Calculated properties

Within ωB97M-V//r2SCAN+rVV10, the reaction NH3(g) → NH2* + H* (dissociative adsorption) at two top atoms that surface each other across a trough (bare Si and bare Si) on otherwise H-covered Si(110) (1.25 nm² cell) (remark: r2SCAN+rVV10 missed its lab check on barriers) is found to have an activation barrier (from the adsorbed state) of 0.35 eV, a transition-state energy (relative to the separated reactants) of -1.52 eV and a reverse barrier of 1.35 eV. The etch step (*O)3SiF + MeOH(g) → (*O)2SiF(OCH3) + *OH (MeOH breaking the Si-O back bond) on OH-terminated amorphous SiO2 (4.1 OH nm⁻²) (at the Si that starts bonded to F at 1.58, O at 1.60, O at 1.61 and O at 1.63 Å, whose 1.63 Å bond breaks, 1.45 nm² cell) was studied in HSE06-D3(BJ)//r2SCAN+rVV10 with a CCSD(T) cluster correction (remark: r2SCAN+rVV10 missed its lab check on barriers; one patch of a glass that a learned potential made; one site of one small amorphous model; the reference surface relaxed to a lower form; the surface is metastable, as it has a lower form), where its activation barrier (from the adsorbed state) equals 1.59 eV, its transition-state energy (relative to the separated reactants) equals 0.97 eV and its reverse barrier equals 2.09 eV.